Ag₂BeGeO₄ (space group I4̄) by HSE → computed least direct gap 2.52 eV, computed band gap with spin-orbit coupling 2.17 eV